Calculated properties

[PET-OMat-S (machine-learned potential)] SrHfPdAs2 (I-4m2), on the lattice of SrHfNiAs2: wavenumber of the lowest-lying optical phonon at the Brillouin zone centre (negative if imaginary) = 66.68 cm-1
[LDA] Ir2CuPt (Fm-3m): wavenumber of the lowest-lying optical phonon at the Brillouin zone centre (negative if imaginary) = 80.05 cm-1